DFT results

Ba2O6SnTi (space group #99) was studied in PBE0 (remark: doubtful: it includes the strain energy of another functional's geometry), where its alloy formation enthalpy from the R3m parent compounds BaTiO3 and BaSnO3 equals -4.827 meV per atom.
Ba4O12Sn3Ti (space group #229) was studied in PBE0 (remark: doubtful: it includes the strain energy of another functional's geometry), where its alloy formation enthalpy from the R3m parent compounds BaTiO3 and BaSnO3 equals 1.295 meV per atom.